Computed values

a-InGaZnO₄ cooled at a rate of 270 × 10¹² K/s, O atom (neighbours Ga at 1.83 Å (which has 4 O), Ga at 1.93 Å (5 O), Zn at 1.95 Å (4 O)), quenched structure 4, no defects, broadening of 1 eV, energy axis shifted so the ZnO peak matches experiment / LAK with a full core hole on r2SCAN geometries (remark: such values missed their lab check; a learned potential made the glass) / onset of the O K-edge absorption (where the cross-section reaches 0.25 Mb) 532.55 eV / centroid of the O K-edge absorption (over 528 to 548 eV) 538.44 eV / peak energy of the O K-edge absorption (the only peak) 535.1 eV